DFT results

Compound & Symmetry & Functional & Remark & Mixing enthalpy with respect to Cm In$_{2}$GaAs$_{3}$ and Cm Al$_{2}$GaAs$_{3}$ [meV atom⁻¹] \\
\hline
AlIn$_{7}$Ga$_{4}$As$_{12}$ & P1 & PBE+D4 & doubtful: it includes the strain energy of another functional's geometry & 5.175 \\